DFT results

tetragonal Ba2MnNbO6 (I4/mmm) by r²SCAN+U → E_f -3.01 eV atom⁻¹
CdTe (P6422) by r²SCAN+rVV10 → E_f -0.45 eV atom⁻¹ [measured: CdTe (F-43m): formation enthalpy -92.5 kJ/mol, or -0.479 eV/atom (single crystal, 298 K)]
trigonal CdZnSe2 (P3m1) by r²SCAN+rVV10 → E_f -0.75 eV atom⁻¹
orthorhombic Rb2AgNbS4 (Fddd) by r²SCAN+rVV10 → E_f -1.19 eV atom⁻¹
orthorhombic La3CoO6 (Cmc2_1) by r²SCAN+U → E_f -3.15 eV atom⁻¹
zavaritskite (bismuth oxyfluoride) by r²SCAN → E_f -1.94 eV atom⁻¹
ε-titanium monoxide by r²SCAN+U → E_f -2.61 eV atom⁻¹ [measured: TiO (phase not stated): formation enthalpy -518 kJ/mol (298 K)]
CuPdF4 (P21/c) by r²SCAN+rVV10 → E_f -1.57 eV atom⁻¹